Simulation summary

compound, symmetry, functional, cell volume per atom [A^3/atom]
Ga2PSb, C2/m, SOGGA11, 20.4